DFT results

low-density a-InGaZnO<sub>4</sub> (ρ = 5.24 g/cm³), O atom (bonded to 2 In and 3 Zn; to 2 In and 2 Zn without the defect; 3.80 Å from the defect) at an O vacancy (charge +2; the missing O was bonded to 1 In, 1 Ga and 2 Zn; nearest metals In at 2.3 Å, Zn at 2.4 Å, Zn at 2.5 Å, Ga at 2.8 Å and Zn at 3.4 Å) by LAK on r2SCAN geometries (remark: such values missed their lab check; a learned potential made the glass) → C_Q(¹⁷O) -1.68 MHz